DFT results

Cs2CaMnCl6 (Fm-3m)
functional: r²SCAN+U+rVV10
enthalpy of formation: -2.30 eV atom⁻¹

Cl6 Rb1 Sc1 Sr1 (P-31c)
functional: r²SCAN+rVV10
enthalpy of formation: -2.59 eV atom⁻¹

Mg4AgZn2 (R-3m)
functional: r²SCAN
enthalpy of formation: -0.07 eV atom⁻¹

Ba2 Pt1 Zn6 (P-3m1)
functional: r²SCAN
enthalpy of formation: -0.29 eV atom⁻¹

Na4NiCo3O8 (R-3m)
functional: r²SCAN+U
enthalpy of formation: -1.48 eV atom⁻¹

Co1 Sn1 Y1 (C2/m)
functional: r²SCAN
enthalpy of formation: -0.38 eV atom⁻¹

VMnCoGa (P-43m)
functional: r²SCAN
enthalpy of formation: -0.26 eV atom⁻¹

La2Ag3Al5 (P-4m2)
functional: r²SCAN
enthalpy of formation: -0.35 eV atom⁻¹